{"formula": "Ni2O3", "sg": "Cmcm", "xc": "DFT (r2SCAN)", "remark": "doubtful", "spin polarization ratio near the Fermi energy [%]": -86.85}